Calculated properties

We ran DD-PBE0 on HSE06 geometries on a nearest-neighbor Ti_Si–C_i pair in 4H-silicon carbide (4H polytype, charge +1, spin 1/2, on the quasi-cubic site of Si, about Cs symmetry, nucleus: Si with 4 C at 1.78 to 1.86 Å, 2.79 Å from the atom with the most spin) (remark: this charge is never the stable one; the isotropic part lacks core polarization) and found that its isotropic ²⁹Si hyperfine coupling a is -54.2 MHz and its axial ²⁹Si hyperfine coupling b (A∥ = a + 2b) is -11.4 MHz.